DFT results

PET-OMAD-S (machine-learned potential) gives Sc6As2S (C2/m) a ΔHf of -1.16 eV/atom.

GGA-PBEsol predicts that Pb substituting for In (next to 3 As and 1 Sb) in In2Al6AsSb7 (P3m1) (1 in 6) has an energy of substitution of 0.98 eV.

r²SCAN gives a (100) film of TlInSe (about 11 Å thick (on the ordered crystal's own axes), with Cs for the outermost Tl) an ionization potential of 2.12 eV.

r²SCAN+rVV10+SOC gives a W(Ti) center (12-fold site) in Ti6MnP2 (P31m) (1 out of 18) an average DOS within approximately ±0.4 eV of the Fermi level of 0.900 states/eV per atom.